First-principles data

When zinc blende AlN with Ca on 16.7% of the cation sites and Zr on 16.7% of the cation sites (stress-free, one quasi-random Al32Ca8Zr8N48 cell) is calculated with r2SCAN+rVV10, the average volume per cation is 24.41 Å^3. We ran r2SCAN+rVV10 on wurtzite ZnO with 33.3% Mg on the cation sublattice ((0001) film at -2% biaxial strain, one quasi-random Zn32Mg16O48 cell) and found that its average volume per cation is 22.97 Å^3, its c/a axial ratio is 1.659, its mean u parameter is 0.3727 and its σ_∥ (mean in-plane stress, tensile positive) is -4.5 GPa.